DFT results

crystal & symmetry & case & theory & remark & result \\
\hline
monoclinic hafnia & P21/c, #14 & nitrogen dopant on an oxygen site complexed with a magnesium dopant on a hafnium site, 0 charge state, spin-1/2, at the O site with 3 Hf neighbors at an average distance of 2.08 Å, near-C1 symmetry & PBEsol on HSE06 geometries & - & integrated spin density summed over all Hf sites 0.01 electrons; integrated spin density summed over all Mg sites 0.01 electrons; integrated spin density summed over all N sites 0.63 electrons; integrated spin density summed over all O sites 0.34 electrons \\
clean GaN(10-10) & - & ordered monolayer of the thiol C12H10S (R-SH → RS* + H*, R = biphenyl-4-yl, H* on a surface anion), molecules packed at 3.04 per nm², 1 to a cell & rev-vdW-DF2 & - & avg. no. of bonds to substrate 2 per molecule; bond length ⟨r(S_mol–Ga_surf)⟩ 2.55 angstrom \\
amorphous In-Zn mixed oxide with a molar In-to-Zn ratio of 1:3 & - & Zn atom (bonded to 4 O; 3.00 Å from the defect) at interstitial H (charge +1; as a hydroxyl; nearest metals Zn at 2.4 Å, Zn at 2.4 Å, Zn at 2.5 Å, Zn at 2.5 Å and In at 3.0 Å) & DFT (r2SCAN) & such values missed their lab check; a learned potential made the glass; includes a lasting rearrangement of the glass; the sign means little, as η is near 1 & ⁶⁷Zn NQCC (C_Q) 24.9 MHz; asymmetry ηQ of the quadrupole coupling tensor 1 \\
amorphous HfO2/amorphous InGaZn4O7 heterostructure & - & O atom (bonded to 1 In at 2.00 Å, 1 Hf at 2.00 Å and 1 Zn at 2.04 Å; bonded to the added In; 1.2 Å into the amorphous HfO2 from the interface) at In on Hf's site (charge -1; 0.6 Å into the amorphous HfO2 from the interface) in a stack & PBEsol ΔSCF on HSE06 geometries & atoms' shifts narrowly missed their lab check; one small model of the interface & O 1s BE shift vs. the same atom without the defect -0.34 eV; contribution of initial-state effects to the oxygen 1s XPS shift compared with the same atom without the defect -0.26 eV; final-state contribution to the O 1s core-level shift relative to the same atom without the defect -0.08 eV \\
rutile tin dioxide & - & rhenium dopant on a tin site, charge +2, spin 1/2, about D2h symmetry, nucleus: O with 3 Sn at 2.04 to 2.07 Å, 5.67 Å from the atom with the most spin, mean of 4 alike & DD-PBE0 on HSE06 geometries & - & ¹⁷O isotropic hyperfine coupling constant -0.69 MHz; anisotropic part b of the ¹⁷O hyperfine interaction (A∥ = a_iso + 2b) -0.19 MHz; ¹⁷O quadrupolar coupling constant CQ 6.64 MHz; Voronoi atomic spin population ρ 0.001 electrons \\
p(2×2) asymmetric-dimer reconstruction of clean Ge(100) & - & N atom (in C6H18HfN3; bonded to 2 C, and to Ge of the surface) of the adsorbed product of the step Hf(NMe2)3* → Hf(NMe2)2* + NMe2* (earlier: Hf(NMe2)4 dissociates at its bond to NMe2), adsorbate coverage of 0.78 per nm² & HSE06 ΔSCF on r²SCAN+rVV10 geometries & its lab check passed, but had no case like this; the product may have lower forms & N 1s core-level binding energy (CLBE, from the surface's pre-adsorption vacuum level, aligned to one measured peak) 403.07 eV \\
reaction Rh(acac)(CO)2* → Rh(CH3C(O)CHC(CH2)O)(CO)2* + H* on Rh(211) precovered with 1.7 acac per nm² & - & 1.78 nm² cell, acac: acetylacetonate & RPBE//rev-vdW-DF2 & - & forward activation barrier from the adsorbed reactant 2.31 eV \\
niobium diboride & P6/mmm, #191 & diffusion of interstitial chlorine, at the highest-energy saddle point for 3D diffusion, Cl coordinated by 2 B and 2 Nb & DFT (r2SCAN) & the real crystal is probably full of vacancies, unlike this ideal one & q_Bader(Cl) -1.10 e; chlorine atomic volume V from Bader partitioning 12.4 Å3 \\